First-principles data

Formula	Symmetry	Theory	Incompressibility [GPa]
Ta2Mo2CN	Imm2, orthorhombic	PET-OMat-S (machine-learned potential)	224